{"formula": "BaPd2Ga5", "sg": "Immm", "xc": "r²SCAN", "NN Pd–Ga separation [Å]": 2.39, "NN Ba–Ga separation [Å]": 3.47}
{"formula": "monoclinic K3PmBi2Se6 (potassium promethium bismuth selenide)", "sg": "C2/m", "xc": "r2SCAN+rVV10", "remark": "4f levels left out", "calculated E_gap [eV]": 2.30}
{"formula": "LiTi2(PO4)3", "sg": "R-3c", "xc": "r²SCAN", "modulus of rigidity [GPa]": 61.8, "modulus of elasticity [GPa]": 154, "lateral contraction ratio ν": 0.25, "ρ [g/cm3]": 2.94, "bulk modulus −V(∂P/∂V) [GPa]": 95.1, "universal anisotropy": 0.47}
{"formula": "orthorhombic V(CN2)F", "sg": "Cmcm", "xc": "r2SCAN+rVV10", "avg. Bader charge (V) [e]": 1.91, "avg. Bader charge (C) [e]": 1.88, "avg. Bader charge (N) [e]": -1.53, "avg. Bader charge (F) [e]": -0.74}
{"formula": "tetragonal intermetallic La2PtAg", "sg": "P4/mmm", "xc": "r²SCAN", "lanthanum 5d occupation number per atom": 2.2, "occupied La 5d band center relative to the Fermi level [eV]": -2.34, "lanthanum 4f occupation number per atom": 0.2, "occupied La 4f band center relative to the Fermi level [eV]": -2.08, "platinum 5d occupation number per atom": 8.9, "occupied Pt 5d band center relative to the Fermi level [eV]": -3.38}
{"formula": "rhombohedral CrV3Se6 (chromium vanadium selenide)", "sg": "R3", "xc": "r²SCAN", "spontaneous magnetization [T]": 0.52, "spin polarization at E_F [%]": 100}
{"formula": "triclinic Ca3Fe2Re2O12 (calcium iron rhenium oxide)", "sg": "P1", "xc": "HSE", "calculated E_gap [eV]": 0.96}
{"formula": "orthorhombic CaLaAuSi3 (calcium lanthanum gold silicide)", "sg": "Fmmm", "xc": "r²SCAN", "lanthanum 5d occupation number per atom": 2.3, "occupied La 5d band center relative to the Fermi level [eV]": -2.47, "lanthanum 4f occupation number per atom": 0.1, "occupied La 4f band center relative to the Fermi level [eV]": -2.41, "gold 5d occupation number per atom": 9.5, "occupied Au 5d band center relative to the Fermi level [eV]": -5.75}
{"formula": "monoclinic Ba4AsI2Cl", "sg": "P2/m", "xc": "r2SCAN+rVV10", "absolute value of eQV_zz/h at the chlorine nucleus [MHz]": 1.76, "highest-frequency Cl NQR line [MHz]": 0.907}
{"formula": "monoclinic TiAsTe4", "sg": "C2/m", "xc": "r2SCAN+rVV10", "maximum ρλ over the transport axes [×10⁻¹⁶ Ω m²]": 41.1}
{"formula": "orthorhombic intermetallic La5MgCo2", "sg": "Immm", "xc": "r²SCAN", "plasma energy [eV]": 3.05, "r.m.s. Fermi speed [×10⁵ m/s]": 3.41, "resistivity–mean free path product (ρλ) [×10⁻¹⁶ Ω m²]": 20.1, "min. plasma freq. [eV]": 2.77, "largest intraband plasma frequency [eV]": 3.42, "ρλ product along the best axis [×10⁻¹⁶ Ω m²]": 17.6}
{"formula": "monoclinic Ba2CuTi2F14 (barium copper titanium fluoride)", "sg": "C2/c", "xc": "r²SCAN", "local magnetic moment on Cu [Bohr magnetons]": 0.74}